Simulation summary

- Pt5S4Se5Te (P3m1, no. 156), neutral S antisite on the Se site (site 4 of 5), 45-atom supercell, referenced to the pure elements: r²SCAN+D3(BJ)+SOC (remark: doubtful: it includes the strain energy of another functional's geometry) formation energy -0.13 eV
- FeCo14Ge (P4/mmm), neutral O interstitial, 32-atom cell, from the pure elements: PBEsol formation energy 0.38 eV